Calculated properties

Q: What does RPBE//rev-vdW-DF2 give for Mo((CH3)3CN)2(N(CH3)2)2* dissociating to Mo((CH3)3CN)(N(CH3)2)2* + (CH3)3CN* on Mo(321) with θ(Al) = 5.4 nm⁻² (cell cross-section 1.67 nm^2)?
A: The transition-state energy relative to the gas-phase reactant is 1.01 eV.

Q: What does RPBE//rev-vdW-DF2 give for the reaction Ru(C2H5)Cp(CO)2* → RuCp(CO)2* + C2H5* on Ru(0001) precovered with 5.0 C2H5 per nm² (1.59 nm² cell) (remark: the layer rearranges into a higher form than its reference, and a lower one may exist; the search may have missed a lower arrangement of the layer; any barrier to entering the layer is left out)?
A: The transition-state energy relative to the gas-phase reactant is 3.28 eV.

Q: What does optB88-vdW//rev-vdW-DF2 give for the reaction Zn(C2H5)2* → Zn(C2H5)* + C2H5* on Ir(111) precovered with 2.5 Me-amd per nm² (1.61 nm² cell, Me-amd: N,N'-dimethylacetamidinate) (remark: the same calculation in rev-vdW-DF2 missed its lab check on clean surfaces' barriers; the saddle is mainly another motion than the bond's breaking)?
A: The transition-state energy relative to the gas-phase reactant is -1.23 eV.